Formula; Space group; System; Theory; Remark; Energy relative to the ferromagnetic start [meV per Cr atom]
CaCr2O4; Fd-3m; no spin; LDA+U; doubtful: it includes the strain energy of another functional's geometry; 3097
AuInCr4S8; F-43m; no spin; PBE+rVV10L; doubtful: it includes the strain energy of another functional's geometry; 589.2
ZnCr2O2Se2; Cm; no spin; PBEsol; -; 139.0
Zr2CrB2; P4/mbm; no spin; SCAN; doubtful: it includes the strain energy of another functional's geometry; 272.1